Simulation summary

At the r²SCAN level, Sr3CaSb8 in Cm, monoclinic shows an isotropic shear modulus μ (Hill approximation) of 20.15 GPa, a polycrystalline Young's modulus (Hill) of 50.61 GPa, a frequency of the highest optical mode at Γ in the computed cell of 169.1 cm-1, an energy of mixing ΔE_mix (reference states: SrSb2 and CaSb2, both in space group P21/m) of 5.412 meV/atom, a Hill-averaged Poisson ratio of 0.256 and a longitudinal sound speed in the polycrystalline material of 3.328 km s⁻¹. At the PBEsol level, Ta6NiPt in Pm-3, cubic shows an isotropic shear modulus μ (Hill approximation) of 105.6 GPa, a polycrystalline Young's modulus (Hill) of 275.1 GPa, a frequency of the highest optical mode at Γ in the computed cell of 264.0 cm-1, an energy of mixing ΔE_mix (reference states: Ta3Pt and Ta3Ni, both in space group Pm-3n) of -2.975 meV/atom, a Hill-averaged Poisson ratio of 0.302 and a longitudinal sound speed in the polycrystalline material of 4.700 km s⁻¹. At the r2SCAN+SOC level, InScAl6N8 in P3m1, trigonal shows a theoretical Eg (direct) of 1.910 eV. At the MACE-MPA-0 (machine-learned potential) level, NaYOsH6 in F-43m (at 4 GPa) shows a mean atomic volume of 9.3 Å^3/atom. At the PBEsol level, K2PBr5 in C2, monoclinic (remark: doubtful) shows a conduction-band effective mass of 0.82 m_0. According to PBEsol, VPbO2 in R-3m, rhombohedral (+2% uniaxial strain along [1-100]) has a D(E) averaged from about 0.2 eV below to about 0.2 eV above EF of 0.868 states/eV per atom, an average Fermi velocity of 2.305 10⁵ m/s, a spin polarisation near the Fermi level of 89.10 %, a highest spin magnetic moment among all atomic sites of 1.475 μ_B and a uniaxial stress (tension positive) of 0.041 GPa. According to HSE06, InN in F-43m (+1% uniaxial strain along [110]) has a theoretical E_gap of 0.44 eV. Experimentally, unstrained InN (zincblende, F-43m) has a band gap of 0.61 eV (direct). At the CHGNet 0.3.0 (machine-learned potential) level, D022 VNi3 (+0.8% uniaxial strain along [001]) shows a lowest zone-center optical phonon frequency (negative if imaginary) of 124.0 cm-1. According to HSE06, Ti5ZnAl4 in P4/mmm, tetragonal (remark: doubtful: it includes the strain energy of another functional's geometry) has a formation energy of -0.39 eV/atom. At the PBEsol level, YCo2Ag in P4/mmm, tetragonal shows a formation energy of 0.15 eV/atom. According to AM05, TiPtCuIn in F-43m, cubic has a mean atomic volume of 15.5 Å^3/atom. At the B1WC level, Zn6HfO8 in Fm-3m, cubic shows a theoretical Eg (direct) of 2.648 eV.